DFT results

* Pbca ZrO2 with 6.25% Y cation-site substitution, 1.56% compensating O-site vacancies and 3.12% uncompensated O-site vacancies, no applied stress, one SQS realization with cell contents Zr30Y2O61: HSE06 on r2SCAN+rVV10 geometries (remark: not checked against measurements) top of the occupied states relative to that of the polar Pca2_1 phase, anion-aligned -0.15 eV, ΔE_C relative to the polar Pca21 phase (aligned at the anions) -0.09 eV
* co-substituted orthorhombic HfO2 (space group Pbcn, No. 60) with cation-site occupancies of 12.5% Gd and 6.25% Ti and 3.12% of the O sublattice unoccupied to balance the charge, no applied stress, one SQS realization with cell contents Hf26Gd4Ti2O62: HSE06 on r2SCAN+rVV10 geometries (remark: not checked against measurements; the polar phase is strongly distorted; 4f levels left out) top of the occupied states relative to that of the polar Pca2_1 phase, anion-aligned -0.29 eV, ΔE_C relative to the polar Pca21 phase (aligned at the anions) 0.05 eV
* tetragonal (P42/nmc) HfO2 with Ti on 6.25% of the cation sites, stress-free, one quasi-random Hf30Ti2O64 cell: HSE06 on r2SCAN+rVV10 geometries (remark: not checked against measurements) top of the occupied states relative to that of the polar Pca2_1 phase, anion-aligned -0.12 eV, ΔE_C relative to the polar Pca21 phase (aligned at the anions) 0.38 eV
* tetragonal P42/nmc Hf0.5Zr0.5O2 with Ba substituting 6.25% of the cation sites and charge-compensating vacancies on 3.12% of the O sites, no applied stress, one SQS realization with cell contents Hf15Zr15Ba2O62: HSE06 on r2SCAN+rVV10 geometries (remark: not checked against measurements; the tetragonal cell is distorted, and is tetragonal only on average) top of the occupied states relative to that of the polar Pca2_1 phase, anion-aligned -0.06 eV, ΔE_C relative to the polar Pca21 phase (aligned at the anions) 0.15 eV
* vacancy-compensated Yb-doped HfO2 (monoclinic, P21/c) with 6.25% Yb on cation sites and 1.56% vacancies on O sites, no applied stress, one SQS realization with cell contents Hf30Yb2O63: HSE06 on r2SCAN+rVV10 geometries (remark: not checked against measurements; 4f levels left out) top of the occupied states relative to that of the polar Pca2_1 phase, anion-aligned 0.02 eV, ΔE_C relative to the polar Pca21 phase (aligned at the anions) 0.21 eV
* antipolar orthorhombic Pbca Hf0.5Zr0.5O2 with a lutetium cation fraction of 12.5% and a compensating oxygen-vacancy concentration of 3.12% of O sites, no applied stress, one SQS realization with cell contents Hf14Zr14Lu4O62: HSE06 on r2SCAN+rVV10 geometries (remark: not checked against measurements) top of the occupied states relative to that of the polar Pca2_1 phase, anion-aligned -0.07 eV, ΔE_C relative to the polar Pca21 phase (aligned at the anions) -0.07 eV
* centrosymmetric orthorhombic HfO2 (space group Pbcn) with 6.25% of the cations replaced by Sn and 1.56% of the O sites left vacant without charge compensation, no applied stress, one SQS realization with cell contents Hf30Sn2O63: HSE06 on r2SCAN+rVV10 geometries (remark: not checked against measurements) top of the occupied states relative to that of the polar Pca2_1 phase, anion-aligned -0.29 eV, ΔE_C relative to the polar Pca21 phase (aligned at the anions) 0.24 eV
* Hf0.5Zr0.5O2 in the monoclinic P21/c phase, Gd substituting on 3.12% of cation sites and F on 1.56% of anion sites, no applied stress, one SQS realization with cell contents Zr16Hf15GdO63F: HSE06 on r2SCAN+rVV10 geometries (remark: not checked against measurements; 4f levels left out) top of the occupied states relative to that of the polar Pca2_1 phase, anion-aligned 0.01 eV, ΔE_C relative to the polar Pca21 phase (aligned at the anions) -0.27 eV
* tetragonal P42/nmc ZrO2 with Mg substituting 9.38% of the cation sites and charge-compensating vacancies on 4.69% of the O sites, no applied stress, one SQS realization with cell contents Zr29Mg3O61: HSE06 on r2SCAN+rVV10 geometries (remark: not checked against measurements; a more distorted form of the stress-free polar phase is lower) top of the occupied states relative to that of the polar Pca2_1 phase, anion-aligned -0.23 eV, ΔE_C relative to the polar Pca21 phase (aligned at the anions) 0.28 eV
* tetragonal (P42/nmc) ZrO2 with La on 12.5% of the cation sites and compensating vacancies on 3.12% of the O sites, with the dopants filling adjacent cation planes in turn, normal to the polar phase's a axis, stress-free, Zr28La4O62 cell: HSE06 on r2SCAN+rVV10 geometries (remark: not checked against measurements; a more distorted form of the stress-free polar phase is lower; the tetragonal cell is distorted, and is tetragonal only on average) top of the occupied states relative to that of the polar Pca2_1 phase, anion-aligned -0.20 eV, ΔE_C relative to the polar Pca21 phase (aligned at the anions) 0.11 eV
* antipolar orthorhombic (Pbca) ZrO2 with Y on 12.5% of the cation sites and Nb on 12.5% of the cation sites, stress-free, one quasi-random Zr24Y4Nb4O64 cell: HSE06 on r2SCAN+rVV10 geometries (remark: not checked against measurements) top of the occupied states relative to that of the polar Pca2_1 phase, anion-aligned -0.07 eV, ΔE_C relative to the polar Pca21 phase (aligned at the anions) -0.17 eV
* monoclinic (P21/c) ZrO2 with Sn on 3.12% of the cation sites and uncompensated vacancies on 1.56% of the O sites, stress-free, one quasi-random Zr31SnO63 cell: HSE06 on r2SCAN+rVV10 geometries (remark: not checked against measurements) top of the occupied states relative to that of the polar Pca2_1 phase, anion-aligned 0.08 eV, ΔE_C relative to the polar Pca21 phase (aligned at the anions) -0.09 eV
* tetragonal P42/nmc HfO2 with Sc substituting 18.8% of the cation sites and charge-compensating vacancies on 4.69% of the O sites, no applied stress, one SQS realization with cell contents Hf26Sc6O61: HSE06 on r2SCAN+rVV10 geometries (remark: not checked against measurements; the polar phase is strongly distorted; a more distorted form of the stress-free polar phase is lower; the tetragonal cell is distorted, and is tetragonal only on average; nearer to cubic than to tetragonal) top of the occupied states relative to that of the polar Pca2_1 phase, anion-aligned -0.17 eV, ΔE_C relative to the polar Pca21 phase (aligned at the anions) 0.29 eV
* Pbcn-phase HfO2 with Te substituting 12.5% of the cations, no applied stress, one SQS realization with cell contents Hf28Te4O64: HSE06 on r2SCAN+rVV10 geometries (remark: not checked against measurements) top of the occupied states relative to that of the polar Pca2_1 phase, anion-aligned -0.30 eV, ΔE_C relative to the polar Pca21 phase (aligned at the anions) -0.09 eV
* P42/nmc ZrO2 containing 6.25 cation% Al, 6.25 cation% Y and compensating vacancies on 3.12% of O sites, no applied stress, one SQS realization with cell contents Zr28Al2Y2O62: HSE06 on r2SCAN+rVV10 geometries (remark: not checked against measurements; a more distorted form of the stress-free polar phase is lower) top of the occupied states relative to that of the polar Pca2_1 phase, anion-aligned -0.07 eV, ΔE_C relative to the polar Pca21 phase (aligned at the anions) 0.53 eV
* cerium-doped Hf0.5Zr0.5O2, antipolar orthorhombic phase (Pbca), dopant concentration 25% of cation sites, no applied stress, one SQS realization with cell contents Hf12Zr12Ce8O64: HSE06 on r2SCAN+rVV10 geometries (remark: not checked against measurements) top of the occupied states relative to that of the polar Pca2_1 phase, anion-aligned -0.10 eV, ΔE_C relative to the polar Pca21 phase (aligned at the anions) 0.00 eV